bulk GaSb (F-43m) in which 3.12% of the gallium sites are occupied by silicon (impurity density 5.5×10²⁰ cm⁻³), periodically repeated neutral impurity, at the pure host's r2SCAN+rVV10 lattice constants, SOC not included
functional: TASK on r²SCAN geometries
remark: not checked against measurements; the sampled k-points may miss some valleys
Fermi level position above the CBM (pristine host, same electron density, compensating jellium): 0.540 eV

bulk GaP (F-43m) in which 3.12% of the phosphorus sites are occupied by selenium (impurity density 7.7×10²⁰ cm⁻³), non-SOC calculation, ordered array of neutral impurities, host at its undoped r2SCAN lattice constants
functional: TASK on r²SCAN geometries
remark: not checked against measurements
E_F − E_C (rigid-band approximation, undoped host at the same electron concentration): 0.220 eV
DOS(E_F) of the pristine host under equivalent rigid-band electron doping: 6.2e+21 per eV per cm³